Task: estimate the r²SCAN result for a Ga atom (bonded to 4 O; 3.42 Å from the defect) at an O vacancy holding one H (charge +1; as H on metal; the missing O was bonded to 3 Ga; nearest metals Ga at 1.9 Å, Ga at 2.2 Å, Ga at 2.5 Å, Ga at 3.4 Å and Ga at 3.4 Å) in amorphous In-Ga oxide (In:Ga = 1:5) (remark: such values missed their lab check; a learned potential made the glass; includes a lasting rearrangement of the glass).
Answer: ⁷¹Ga quadrupole coupling constant (C_Q) 22.6 MHz and EFG asymmetry parameter η 0.72

Q: What does HSE06 on r2SCAN geometries give for a Ga atom (bonded to 4 O; 3.80 Å from the defect) at an O vacancy holding two H (charge +2; as one H on metal and a hydroxyl; the missing O was bonded to 2 Ga and 1 Zn; nearest metals Zn at 1.7 Å, Ga at 1.8 Å, Ga at 3.1 Å, Ga at 3.3 Å and Ga at 3.3 Å) in Ga-Zn-O in the amorphous phase (Ga:Zn at. ratio 2:1) (remark: such values missed their lab check; a learned potential made the glass; includes a lasting rearrangement of the glass)?
A: The ⁷¹Ga quadrupole coupling constant (C_Q) is 17.1 MHz.

Q: What does HSE06 on r2SCAN geometries give for a Ga atom (bonded to 4 O; 3.12 Å from the defect) at interstitial H (charge -1; as H on metal; nearest metals Zn at 1.7 Å, Ga at 1.7 Å, Zn at 2.8 Å, Ga at 3.1 Å and Ga at 3.1 Å) in Ga-Zn-O in the amorphous phase (Ga:Zn at. ratio 5:1) (remark: such values missed their lab check; a learned potential made the glass; usually not the lowest form at this charge; the sign means little, as η is near 1)?
A: The ⁷¹Ga quadrupole coupling constant (C_Q) is 18.6 MHz.

Q: What does HSE06 on r2SCAN geometries give for a Ga atom (with a share of the trapped electrons; neighbours O at 1.84, 1.84 and 1.99 Å; nearest metal In at 2.54 Å; 4.52 Å from the defect) at interstitial H (charge -1; as a hydroxyl; nearest metals Ga at 2.5 Å, In at 2.7 Å, Ga at 3.1 Å, In at 3.2 Å and Ga at 3.2 Å) in In-Ga-O in the amorphous phase (In:Ga at. ratio 1:2) (remark: such values missed their lab check; a learned potential made the glass; the structure isn't a minimum in HSE06; metals trap two of the electrons, and in HSE06 such forms are almost never as stable as charge +1; includes a lasting rearrangement of the glass)?
A: The ⁷¹Ga quadrupole coupling constant (C_Q) is 30.7 MHz and the EFG asymmetry parameter η is 0.80.